With r2SCAN, from the optical spectrum, we obtain for Dy3Rh7Si4 [No. 12] an intraband plasma frequency of 2.49 eV.
Calculations on L12 CrPt3 [No. 221] with r2SCAN+rVV10, from the optical spectrum yield an intraband plasma frequency of 6.38 eV.
Calculations on Ag3ZnIn [No. 2] with r2SCAN, from the optical spectrum yield an intraband plasma frequency of 6.79 eV.
Calculations on W3Ni2N [No. 213] with r2SCAN, from the optical spectrum yield an intraband plasma frequency of 1.57 eV.
With r2SCAN, from the optical spectrum, we obtain for SmTh3Sn12 [No. 123] an intraband plasma frequency of 6.28 eV.
Calculations on Mo2C [P-31m] with r2SCAN+rVV10, from the optical spectrum yield an intraband plasma frequency of 4.70 eV.
With r2SCAN, from the optical spectrum, we obtain for Nd2ZnSi3 [No. 191] an intraband plasma frequency of 3.04 eV.
Calculations on KSmB12 [No. 225] (wavelength: 633, thickness: 10) with PBEsol, from the optical spectrum yield an intraband plasma frequency of 2.22 eV.
Calculations on Zr5C4 [R-3m] with r2SCAN, from the optical spectrum yield an intraband plasma frequency of 2.61 eV.
Calculations on antiperovskite Mn3RhN [No. 221] with r2SCAN, from the optical spectrum yield an intraband plasma frequency of 3.38 eV.
Calculations on Ta3Mo5 [Immm] with r2SCAN, from the optical spectrum yield an intraband plasma frequency of 6.87 eV.
With r2SCAN, from the optical spectrum, we obtain for β-Nb2N an intraband plasma frequency of 3.90 eV.
Calculations on Fe6RhGe [No. 123] with r2SCAN, from the optical spectrum yield an intraband plasma frequency of 5.04 eV.
With r2SCAN, from the optical spectrum, we obtain for Ni6GaAs [No. 123] (wavelength: 1240, thickness: 10) an intraband plasma frequency of 2.19 eV.
Calculations on Zr6Ge2O [P4/mnc] with r2SCAN, from the optical spectrum yield an intraband plasma frequency of 2.38 eV.
Calculations on Sc5NiPb3 [No. 193] with r2SCAN, from the optical spectrum yield an intraband plasma frequency of 2.20 eV.
Calculations on Pt5Te4 [No. 14] with r2SCAN, from the optical spectrum yield an intraband plasma frequency of 3.35 eV.
With r2SCAN, from the optical spectrum, we obtain for ordered Ta0.6Nb0.4 [No. 139] an intraband plasma frequency of 8.45 eV.
With r2SCAN+rVV10, from the optical spectrum, we obtain for Nb2Mo [No. 139] an intraband plasma frequency of 7.54 eV.
Calculations on Sc4GeS2 [No. 166] with r2SCAN+rVV10, from the optical spectrum yield an intraband plasma frequency of 2.29 eV.
Calculations on Mg2ZrN2 [No. 164] with r2SCAN, from the optical spectrum yield an intraband plasma frequency of 4.03 eV.
With r2SCAN, from the optical spectrum, we obtain for Sr3Au8Sn3 [No. 58] an intraband plasma frequency of 3.06 eV.
Calculations on La5In2 [Ibam] with r2SCAN+rVV10, from the optical spectrum yield an intraband plasma frequency of 2.36 eV.
With r2SCAN+rVV10, from the optical spectrum, we obtain for HgSn2Bi2 [No. 139] an intraband plasma frequency of 4.13 eV.